First-principles data

Al(111) with 0.9 Br per nm² on its terrace, etch step *AlBr2 + *Br → AlBr3(g) (the Al is an adatom, and takes Br from the terrace), 1.10 nm² cell; r²SCAN+rVV10 (remark: not checked against measurements); reaction energy (to the separated products) 1.03 eV; reaction energy (to the adsorbed products, before desorption) -0.34 eV; desorption energy of the gaseous product 1.36 eV
interstitial oxygen in a monoclinic HfO$_{2}$(001) stack between TaN(001) electrodes, N = 7.5×10¹³ cm⁻², 1.9 Å from the electrode's outermost plane at interface 1; LAK (remark: one site in one model; the defect moves or rebonds away from this site; not checked against measurements); formation energy at the electrode's Fermi level (against O2 molecules) -6.23 eV
α-MoTe$_{2}$, boron on the tellurium site; r²SCAN+rVV10 with HSE06 band edges (remark: such peaks were too low in GaN); emission peak if radiative (electron capture at charge 0) 0.64 eV
reaction CHF$_{2}$O(g) + e⁻ → HCOF⁺(g) + F(g) + 2e⁻, parent molecule: difluoromethoxy radical; B2GP-PLYP-D3(BJ)//ωB97X-D3(BJ) (remark: not checked against measurements); thermochemical threshold energy at 0 K 13.30 eV
reaction Al(CH3CH(CH2)CH3)2(EtCp)* → Al(CH3CH(CH2)CH3)(EtCp)* + CH3CH(CH2)CH3* on Al-terminated RuAl(100); harmonic transition-state theory on r²SCAN+rVV10//rev-vdW-DF2 (remark: the same calculation in rev-vdW-DF2 missed its lab check on barriers); log10 of the forward rate constant in s⁻¹ (200 °C) 7.0; log10 of the forward rate constant in s⁻¹ (300 °C) 7.8; log10 of the forward rate constant in s⁻¹ (400 °C) 8.3; log10 of the backward rate constant in s⁻¹ (300 °C, per site at unit coverages) 8.0; log10 of the reaction probability per collision from the gas (300 °C) 0.0
neutral Rb atom interacting with a neutral Hg atom in vacuum, lowest-energy state found, with respect to the isolated atoms; scalar-relativistic LDA (remark: not checked against measurements); interaction energy (1.4 Å apart) 49.13 eV; interaction energy (1.5 Å apart) 33.76 eV; interaction energy (1.6 Å apart) 23.48 eV; interaction energy (1.8 Å apart) 11.80 eV; interaction energy (2 Å apart) 6.201 eV; interaction energy (2.2 Å apart) 3.334 eV
bare Mo(110), O atom (in CH3O; bonded to C, and to 3 Mo of the surface) of reacted Si(nPr)(OMe)3 (split into C5H13O2Si (on Mo) and CH3O (on Mo)), coverage 0.65 per nm²; r²SCAN ΔSCF on r²SCAN+rVV10 geometries (remark: its lab check passed, but had no case like this; other products may be lower); core-level O 1s binding energy (from the Fermi level, calibrated to one measured line) 532.08 eV
near-interface interstitial H atom in the pseudomorphic Al$_{0.5}$Ga$_{0.5}$N-on-GaN(0001) stack, 2.4 Å into the Al0.5Ga0.5N from interface 1, the Ga face, (0001), of GaN against Al0.5Ga0.5N, bonded to 1 N at charge +1, bonded to 2 Al + 1 Ga at charge -1; DFT-HSE06 (remark: one site in one model; shallow levels aren't counted; its depth differs with its charge); stable charge with the Fermi level at the VBM of GaN 1 e; stable charge with the Fermi level at the CBM of GaN -1 e
gaseous Co(tBu-dad), name: (1,4-di-tert-butyl-1,4-diazabutadiene)cobalt; B2GP-PLYP-D3(BJ)//ωB97X-D3(BJ) (remark: not checked against measurements; a ground state's spin is unsure; an electronic state is unsure); vertical ionization energy 6.04 eV
CH$_{2}$CH$_{2}$OH/Ru(0001); RPBE//rev-vdW-DF2 (remark: the same calculation in rev-vdW-DF2 missed its lab check); formation energy (against CH4(g), H2O(g) and H2(g)) 2.50 eV
amorphous InGaZnO$_{4}$ generated with a cooling rate of 3 K/ps, In atom (neighbours O at 2.16, 2.16, 2.24 and 2.32 Å; nearest metal Zn at 3.29 Å; 1.96 Å from the defect) with the most spin in its sphere at an O vacancy (charge +1; the missing O was bonded to 1 In, 1 Ga and 1 Zn; nearest metals In at 2.0 Å, Zn at 2.0 Å, Ga at 2.6 Å, Ga at 3.2 Å and In at 3.8 Å); LAK on r²SCAN geometries (remark: a learned potential made the glass; it may ionize in a larger cell; this form is never the stable one in HSE06); net s spin on the atom (in its PAW sphere) 0.180 electrons; net p spin on the atom (in its PAW sphere) 0.082 electrons; net d spin on the atom (in its PAW sphere) -0.003 electrons
α-cristobalite SiO$_{2}$(101) surface with 4.9 single silanol groups per nm², band of the rock of CH3 bonded to N (the 2nd highest in wavenumber of 3 such; 2 modes per cell) at the reacting site before the step O-Hf(C5H5)(NMe2)2* → O-HfH(C5H5)(NMe2)* + MeN=CH2 (earlier: HfCp(NMe2)3 binds at O-H and loses NMe2 as HNMe2), cell area 1.6 nm²; r²SCAN+rVV10; share of the named motion in the band 76 %